DFT results

La2Ni5Zn2 (space group No. 166) | r2SCAN meta-GGA | energy of formation -0.29 eV per atom
Y3Ir2PtSn3 (space group No. 189) | r2SCAN meta-GGA | energy of formation -0.98 eV per atom
Ba6RhPtAg2 (space group No. 14) | r2SCAN meta-GGA | energy of formation -0.36 eV per atom
Cs3Ru2As3 (space group No. 11) | r2SCAN+rVV10 | energy of formation -0.51 eV per atom
WRhIr2 (space group No. 38) | r2SCAN meta-GGA | energy of formation -0.35 eV per atom
CsSbSe2 (space group P21/c) | r2SCAN+rVV10 | energy of formation -0.85 eV per atom
Sc14MgHf (space group No. 123) | r2SCAN meta-GGA | energy of formation 0.08 eV per atom
MnMo2F12 (space group P-1) | r2SCAN+U+rVV10 | energy of formation -2.70 eV per atom
Sr2Co(CO3)F5 (space group P21/c) | r2SCAN+U | energy of formation -2.89 eV per atom
Sc3RuPd2Ge3 (space group No. 38) | r2SCAN meta-GGA | energy of formation -0.92 eV per atom
Y3SbAs2 (space group No. 71) | r2SCAN+rVV10 | energy of formation -1.66 eV per atom
RbSm2CuSe4 (space group No. 63) | r2SCAN+rVV10 | energy of formation -1.77 eV per atom
LuPt2B (space group No. 180) | r2SCAN meta-GGA | energy of formation -1.08 eV per atom
Ba2NF (space group No. 164) | r2SCAN meta-GGA | energy of formation -1.96 eV per atom
EuAg5In (space group No. 62) | r2SCAN meta-GGA | energy of formation -0.21 eV per atom
ordered Sr0.8Ca0.2H2 (space group No. 166) | r2SCAN meta-GGA | energy of formation -0.63 eV per atom
Rb2Tl3GaBr6 (space group No. 12) | r2SCAN+rVV10 | energy of formation -1.19 eV per atom
K2Dy(CO3)(PO4) (space group No. 11) | r2SCAN meta-GGA | energy of formation -2.57 eV per atom
CsSmW2O8 (space group No. 164) | r2SCAN meta-GGA | energy of formation -2.71 eV per atom
Na2PuSnS4 (space group No. 10) | r2SCAN meta-GGA | energy of formation -1.37 eV per atom
LaBi3 (space group Pm-3m) | r2SCAN+rVV10 | energy of formation -0.64 eV per atom
Ti2MnCo (space group No. 225) | r2SCAN meta-GGA | energy of formation -0.27 eV per atom
CoNi2Cu (space group No. 160) | r2SCAN meta-GGA | energy of formation 0.05 eV per atom
Na2TlPuI6 (space group No. 146) | r2SCAN+U | energy of formation -1.33 eV per atom
HgSn3SbAs (space group No. 11) | r2SCAN+rVV10 | energy of formation 0.03 eV per atom
Cs3Rb3BaI8 (space group R-3m) | r2SCAN+rVV10 | energy of formation -1.78 eV per atom
RbNaOsO4 (space group No. 82) | r2SCAN meta-GGA | energy of formation -1.45 eV per atom
Mn22AlC6 (space group No. 225) | r2SCAN meta-GGA | energy of formation -0.01 eV per atom
alpha-RhBi4 | r2SCAN+rVV10 | energy of formation -0.14 eV per atom
Rb3Dy2TmO6 (space group No. 12) | r2SCAN meta-GGA | energy of formation -3.00 eV per atom
Pb2EuSbO6 (space group No. 148) | r2SCAN meta-GGA | energy of formation -1.87 eV per atom
Ce2SeCl2 (space group No. 166) | r2SCAN+rVV10 | energy of formation -2.30 eV per atom